Computed values

Sn3Ni2La3 (space group Cmcm) by r2SCAN → total magnetic moment per atom 0.00 Bohr magnetons per atom
In3Cu4Na2 (space group C2/m) by r2SCAN → total magnetic moment per atom 0.00 Bohr magnetons per atom
Ni3MgSi2 (space group C2/m) by r2SCAN → total magnetic moment per atom 0.00 Bohr magnetons per atom
Co21Zr2B6 (space group Fm-3m) by r2SCAN (remark: the magnetic order is undecided) → total magnetic moment per atom 0.95 Bohr magnetons per atom
AlCo6Ge (space group P4/mmm) by PBEsol → total magnetic moment per atom 0.97 Bohr magnetons per atom
GaNd3C3 (space group P63/m) by r2SCAN+D4 (remark: 4f moments left out) → total magnetic moment per atom 0.00 Bohr magnetons per atom
Ni2Zr2Hf3 (space group C2/m) by r2SCAN → total magnetic moment per atom 0.00 Bohr magnetons per atom
Cd3SiO5 (space group P4/nmm) by HSE06 → total magnetic moment per atom 0.00 Bohr magnetons per atom
Ba3YB9O18 (space group P63/m) by r2SCAN → total magnetic moment per atom 0.00 Bohr magnetons per atom
Al15BC8S8 (space group C2) by r2SCANh → total magnetic moment per atom 0.00 Bohr magnetons per atom
Ti8La8Sb7AsO48 (space group P312) by HSE06 → total magnetic moment per atom 0.00 Bohr magnetons per atom
NbLi7O6 (space group R3) by r2SCAN → total magnetic moment per atom 0.00 Bohr magnetons per atom
Sn4S5 (space group I4/m) by HSE06+D3 → total magnetic moment per atom 0.00 Bohr magnetons per atom